First-principles data

transition-state theory on rev-vdW-DF2//r2SCAN+rVV10 run on α-cristobalite SiO2(101) with 4.9 single silanols per nm², reaction O-AlEt2* + N2O → O-AlEt(OEt)* + N2 (oxidant's insertion; following O-H* + AlEt3 → O-AlEt2* + C2H6; the grafted Al is bonded to one O and one OH of the surface), 1.63 nm² cell (remark: not checked against measurements) finished: log10 of the number of barrier crossings per second per free site from the gas at 1 Torr and 100 °C = -12.4, log10 of the number of barrier crossings per second per free site from the gas at 1 Torr and 200 °C = -9.3, log10 of the number of barrier crossings per second per free site from the gas at 1 Torr and 300 °C = -7.2, log10 of the number of barrier crossings per second per free site from the gas at 1 Torr and 400 °C = -5.7, log10 surface reaction rate constant (s⁻¹, from the adsorbed state, 100 °C) = -5.1, log10 surface reaction rate constant (s⁻¹, from the adsorbed state, 200 °C) = -1.5